First-principles data

TaMnCoGa in F-43m
functional: DFT-PBEsol
volume: 12.6 A^3/atom

A15 Ti<sub>3</sub>Au, molybdenum-for-gold substitution, on 1 of 8 sublattice sites
functional: DFT-r2SCAN
energy of substitution: 1.88 eV